HSE06+D3(BJ)//r²SCAN+rVV10 gives a single aluminum adatom on the clean (100) surface of silicon with a p(2×2) buckled-dimer reconstruction (unreacted with the surface) (remark: the same calculation in r2SCAN+rVV10 missed its lab check; the program warned about an electronic state) a −E_ads, relative to the free atom (positive for stable adsorption) of 3.14 eV.